First-principles data

SCAN+rVV10 run on tetragonal Ge1 O6 Sc1 Ta1 in P4_2nm, #102, Hf substitutional on Sc, substitution level 1/4 (remark: doubtful: it includes the strain energy of another functional's geometry) finished: substitution energy = 0.76 eV
SevenNet-l3i5 (machine-learned potential) run on HfRuRhIn in F-43m, Al substituting for In, 1 in 8 finished: substitution energy = -0.98 eV
r2SCAN+rVV10+SOC run on orthorhombic Pt1 Si2 in Pnnm, #58, Sn substitutional on Pt, substitution level 1/8 finished: substitution energy = 2.64 eV
PBEsol run on rhombohedral Ba3 O9 Ti4 in R-3m, #166, Cs substitutional on Ba (12-fold site), substitution level 1/6 (remark: doubtful) finished: substitution energy = 2.05 eV
MACE-MPA-0 (machine-learned potential) run on AuSb2S2 in P-1, Ni substituting for Au, 1 in 6 (remark: doubtful: it includes the strain energy of another functional's geometry) finished: substitution energy = -0.27 eV
PBEsol run on wadsleyite (Mg2SiO4) in Imma, #74, Na substitutional on Mg (site 1 of 3), substitution level 1/8 finished: substitution energy = 4.49 eV
PBEsol run on cubic Al1 Ga1 Pd1 Ru1 in F-43m, #216, Si substitutional on Ga, substitution level 1/8 finished: substitution energy = 0.09 eV
MACE-MPA-0 (machine-learned potential) run on ScGa2Al3N6 in P3m1, S substituting for N (site 4 of 6), 1 in 18 finished: substitution energy = 1.55 eV
r2SCAN+SOC run on rhombohedral In3 Pd4 in R-3, #148, Sn substitutional on In, substitution level 1/12 (remark: doubtful: it includes the strain energy of another functional's geometry) finished: substitution energy = 0.21 eV
HSE06 run on cubic Rh7 Ta1 in Fm-3m, #225, Fe substitutional on Rh (next to 12 Rh), substitution level 1/28 (remark: doubtful: it includes the strain energy of another functional's geometry) finished: substitution energy = -1.30 eV
PBEsol run on Ba2ZrSnO6 in Fm-3m, Pb substituting for Sn, 1 in 4 (remark: doubtful: it includes the strain energy of another functional's geometry) finished: substitution energy = 2.50 eV
r2SCAN+rVV10 run on orthorhombic As3 B1 Ga1 In1 in Imm2, #44, Al substitutional on In, substitution level 1/5 (remark: doubtful: it includes the strain energy of another functional's geometry) finished: substitution energy = -0.79 eV